DFT results

orthorhombic MgNa (space group Pmmn) by PW91 => DOS within ~0.2 eV of E_F 0.451 states/eV per atom
InAuPdBi (space group F-43m) by r2SCAN+rVV10 => DOS within ~0.2 eV of E_F 0.804 states/eV per atom, average Fermi velocity 5.321 10⁵ m/s